Boltzmann equation in PET-OMAD, on a structure that the potential relaxed and DFT didn't gives Cd6InSb4I3 in R3 (temperature: 300) a mean lattice thermal conductivity κL at room temperature (BTE, machine learning potential) of 0.76 W/m·K, a κL along the highest-κL direction (BTE, MLIP, 300 K) of 0.77 W/m·K, a lattice contribution to the thermal conductivity at room temperature, minimized over direction (Boltzmann equation, ML interatomic potential) of 0.73 W/m·K, an anisotropy factor κ_lat(max)/κ_lat(min) at room temperature from the BTE with MLIP force constants of 1.06, an average lattice thermal conductivity without isotope scattering at room temperature from the Boltzmann transport equation with a machine-learned interatomic potential of 0.76 W/m·K and an average phonon broadening relative to mode frequency at room temperature from the BTE with a machine-learning force field of 7.01 %.

Boltzmann equation in PET-MAD, on a structure that the potential relaxed and DFT didn't predicts that ZnTeO4 in Cmmm (temperature: 300) has a mean lattice thermal conductivity κL at room temperature (BTE, machine learning potential) of 16.09 W/m·K, a κL along the highest-κL direction (BTE, MLIP, 300 K) of 26.46 W/m·K, a lattice contribution to the thermal conductivity at room temperature, minimized over direction (Boltzmann equation, ML interatomic potential) of 5.26 W/m·K, an anisotropy factor κ_lat(max)/κ_lat(min) at room temperature from the BTE with MLIP force constants of 5.03, an average lattice thermal conductivity without isotope scattering at room temperature from the Boltzmann transport equation with a machine-learned interatomic potential of 16.51 W/m·K and an average phonon broadening relative to mode frequency at room temperature from the BTE with a machine-learning force field of 1.88 %.

Boltzmann equation in PET-MAD, on a structure that the potential relaxed and DFT didn't predicts that copper indium telluride in P-4m2 (temperature: 300) has a mean lattice thermal conductivity κL at room temperature (BTE, machine learning potential) of 9.71 W/m·K, a κL along the highest-κL direction (BTE, MLIP, 300 K) of 10.32 W/m·K, a lattice contribution to the thermal conductivity at room temperature, minimized over direction (Boltzmann equation, ML interatomic potential) of 8.49 W/m·K, an anisotropy factor κ_lat(max)/κ_lat(min) at room temperature from the BTE with MLIP force constants of 1.21, an average lattice thermal conductivity without isotope scattering at room temperature from the Boltzmann transport equation with a machine-learned interatomic potential of 9.85 W/m·K and an average phonon broadening relative to mode frequency at room temperature from the BTE with a machine-learning force field of 1.40 %. In experiments on CuInTe2 (chalcopyrite, I-42d), the thermal conductivity is 4.9 W/(m K) (300 K).

Boltzmann equation in PET-MAD, on a structure that the potential relaxed and DFT didn't predicts that RaPtO3 in Pnma (temperature: 300) has a mean lattice thermal conductivity κL at room temperature (BTE, machine learning potential) of 8.73 W/m·K, a κL along the highest-κL direction (BTE, MLIP, 300 K) of 20.92 W/m·K, a lattice contribution to the thermal conductivity at room temperature, minimized over direction (Boltzmann equation, ML interatomic potential) of 2.60 W/m·K, an anisotropy factor κ_lat(max)/κ_lat(min) at room temperature from the BTE with MLIP force constants of 8.05, an average lattice thermal conductivity without isotope scattering at room temperature from the Boltzmann transport equation with a machine-learned interatomic potential of 8.94 W/m·K and an average phonon broadening relative to mode frequency at room temperature from the BTE with a machine-learning force field of 1.44 %.

Boltzmann equation in PET-MAD, on a structure that the potential relaxed and DFT didn't gives CaHg2As2 in I41/amd (temperature: 300) a mean lattice thermal conductivity κL at room temperature (BTE, machine learning potential) of 1.17 W/m·K, a κL along the highest-κL direction (BTE, MLIP, 300 K) of 1.34 W/m·K, a lattice contribution to the thermal conductivity at room temperature, minimized over direction (Boltzmann equation, ML interatomic potential) of 0.85 W/m·K, an anisotropy factor κ_lat(max)/κ_lat(min) at room temperature from the BTE with MLIP force constants of 1.58, an average lattice thermal conductivity without isotope scattering at room temperature from the Boltzmann transport equation with a machine-learned interatomic potential of 1.18 W/m·K and an average phonon broadening relative to mode frequency at room temperature from the BTE with a machine-learning force field of 5.13 %.

Boltzmann equation in PET-OMat, on a structure that the potential relaxed and DFT didn't predicts that dysprosium aluminate in Pnma (temperature: 300) has a mean lattice thermal conductivity κL at room temperature (BTE, machine learning potential) of 9.09 W/m·K, a κL along the highest-κL direction (BTE, MLIP, 300 K) of 9.91 W/m·K, a lattice contribution to the thermal conductivity at room temperature, minimized over direction (Boltzmann equation, ML interatomic potential) of 7.64 W/m·K, an anisotropy factor κ_lat(max)/κ_lat(min) at room temperature from the BTE with MLIP force constants of 1.30, an average lattice thermal conductivity without isotope scattering at room temperature from the Boltzmann transport equation with a machine-learned interatomic potential of 9.12 W/m·K and an average phonon broadening relative to mode frequency at room temperature from the BTE with a machine-learning force field of 1.70 %.

Boltzmann equation in PET-OMat, on a structure that the potential relaxed and DFT didn't gives CuZnAuSiTe4 in I-4 (temperature: 300) a mean lattice thermal conductivity κL at room temperature (BTE, machine learning potential) of 1.03 W/m·K, a κL along the highest-κL direction (BTE, MLIP, 300 K) of 1.13 W/m·K, a lattice contribution to the thermal conductivity at room temperature, minimized over direction (Boltzmann equation, ML interatomic potential) of 0.82 W/m·K, an anisotropy factor κ_lat(max)/κ_lat(min) at room temperature from the BTE with MLIP force constants of 1.37, an average lattice thermal conductivity without isotope scattering at room temperature from the Boltzmann transport equation with a machine-learned interatomic potential of 1.04 W/m·K and an average phonon broadening relative to mode frequency at room temperature from the BTE with a machine-learning force field of 5.21 %.

Boltzmann equation in PET-MAD, on a structure that the potential relaxed and DFT didn't gives KGa5Te8 in P2 (temperature: 300) a mean lattice thermal conductivity κL at room temperature (BTE, machine learning potential) of 1.37 W/m·K, a κL along the highest-κL direction (BTE, MLIP, 300 K) of 1.90 W/m·K, a lattice contribution to the thermal conductivity at room temperature, minimized over direction (Boltzmann equation, ML interatomic potential) of 0.34 W/m·K, an anisotropy factor κ_lat(max)/κ_lat(min) at room temperature from the BTE with MLIP force constants of 5.59, an average lattice thermal conductivity without isotope scattering at room temperature from the Boltzmann transport equation with a machine-learned interatomic potential of 1.39 W/m·K and an average phonon broadening relative to mode frequency at room temperature from the BTE with a machine-learning force field of 1.70 %.